{"formula": "HfZrC2", "sg": "P-3m1", "xc": "SOGGA", "ΔEf [eV/atom]": -0.87}
{"formula": "Mg4SSe2Te", "sg": "I-42m", "xc": "DFT (PBEsol)", "theoretical band gap Eg [eV]": 2.36}
{"formula": "CoCuAl6", "sg": "P-6m2", "xc": "PET-OMat-S (machine-learned potential)", "V/N [Å³ per atom]": 14.9}
{"formula": "MnB4", "sg": "Pnnm", "case": "+2% biaxial strain in the (100) plane", "xc": "r2SCAN meta-GGA", "electronic density of states near the Fermi level (within about 0.2 eV) [states/eV per atom]": 0.111, "spin polarization P close to the Fermi level [%]": 0.99, "largest local magnetic moment (spin contribution) [μB]": 0.790}
{"formula": "Ti5Mg2", "sg": "C2/m", "case": "+2.25% uniaxial strain along [010], other dimensions held", "xc": "WC", "electronic density of states near the Fermi level (within about 0.2 eV) [states/eV per atom]": 1.380}
{"formula": "CrRh2Pb", "sg": "I4/mmm", "case": "+2% biaxial (001) strain at constant perpendicular cell length", "xc": "TM", "magnetization M [Bohr magnetons per atom]": 0.00}
{"formula": "Ir4As4TeS3", "sg": "R3", "xc": "HSE06 hybrid DFT", "theoretical Eg^dir [eV]": 2.396, "median optical transition energy [eV]": 5.207}
{"formula": "fcc argon", "sg": "Fm-3m", "xc": "rVV10", "remark": "doubtful", "harmonic mean of the directional hole effective masses [m₀]": 2.239}